Simulation summary

Ni2Fe2Co2Pd (space group Cm) (R3m configuration, 25% heteroatomic pairs) was studied in DFT-PBEsol, where its volume equals 11.4 Å^3/atom. Within DFT-PBEsol, GdCoPbSi2 (space group Aem2) (under 5 GPa) is found to have a volume of 17.7 Å^3/atom. MnZn2Al6 (space group P-62c) was studied in BEEF-vdW (remark: doubtful), where its volume equals 15.1 Å^3/atom. Within SevenNet-0 (machine-learned potential), LaPd2Ga (space group P63/mmc) is found to have a volume of 20.8 Å^3/atom. copper germanium sulfide (space group Imm2) ((001) plane strained biaxially by +0.5%) was studied in PET-OMat-S (machine-learned potential), where its volume equals 18.9 Å^3/atom. ZrCrSb (space group Pnma) was studied in r²SCAN+rVV10, where its volume equals 19.7 Å^3/atom. Ca8Te3SeH8 (space group C2/m) was studied in DFT-PBEsol, where its volume equals 17.8 Å^3/atom. HfPtS4 (space group I41md) was studied in DFT-PBEsol, where its volume equals 20.0 Å^3/atom.